## manganese aluminum boride MAB phase, Co_Mn, on 1 of 10 sublattice sites
PET-OMat-S (machine-learned potential) results
substitution energy E_sub: 0.5 eV

## MoSiC2 (space group P6_3mc), (11-20)-oriented surface, film thickness 7.8 Å
PET-OMAD-S (machine-learned potential) results
surface energy: 2.0 J m⁻²

## In4GaSb4As (space group Imm2)
SevenNet-0 (machine-learned potential) results
B_0: 38 GPa

## SnGe2SiO8 (space group Cmm2), neutral V_O (next to 2 Ge and 1 Sn), 24-atom host supercell
DFT-PBEsol results
average displacement of first-nearest-neighbor atoms away from the defect site: -0.096 Å
maximum atomic displacement in the host lattice: 0.336 Å

## MgCdZn2S4 (space group P3m1), (11-20)-oriented surface, film thickness 5.9 Å
PBE+D3(BJ) results
remark: doubtful: it includes the strain energy of another functional's geometry
surface energy: 0.7 J m⁻²

## 3R-molybdenum disulphide (space group R3m), two-dimensional (2D) nanosheet, N = 2 layers
DFT (LDA) results
calculated band-gap energy: 1.2 eV

## InYAl2N4 (space group P3m1), (11-20)-oriented surface, film thickness 6.8 Å
DFT-PBEsol results
electron affinity (EA): 2.9 eV

## AuSn3 (space group P4/mmm)
PET-MAD-S 1.6 (machine-learned potential) results
average volume per atom: 26 Å^3/atom